Crystal; Symmetry; System; Method; Average nearest-neighbour interatomic distance [Å]; Height difference between the highest and lowest nuclei in the film [Å]; Separation of the closest pair of atoms [Å]
CsLiHgF6 (cesium lithium mercury fluoride); P312; (11-20) face, film thickness 10.9 Å; DFT-PBEsol; 2.005; 11.26; 1.774
AgBr3 (silver bromide); R-3m; (11-20) face, film thickness 6.3 Å; DFT-r2SCAN; 2.601; 4.328; 2.538
Ca2O2Cl3; C2/m; (010) surface, 8.0 Å film; DFT-r2SCAN; 2.181; 6.918; 1.322
YPo; Fm-3m; (001) face, film thickness 12.5 Å; DFT-r2SCAN; 3.155; 10.61; 3.116
hexagonal plutonium(III) oxide; -; (0001) face, film thickness 11.7 Å; DFT-PBEsol; 2.318; 10.01; 2.253
Mg2ZnS2Se; Cmc21; (100) face, film thickness 6.0 Å; DFT-HSE06; 2.380; 4.114; 2.346
Ti2Te (titanium telluride); I4/mmm; (001) face, film thickness 13.1 Å; DFT-r2SCAN; 2.818; 11.43; 2.764
Sr2CuCrO3S; P4/nmm; (100) face, film thickness 5.8 Å; DFT-HSE06; 2.127; 4.376; 1.810